At the r2SCAN+rVV10 level, MgSr2P2 [Cmc2_1, #36] shows a volume per atom of 26.6 Å^3/atom.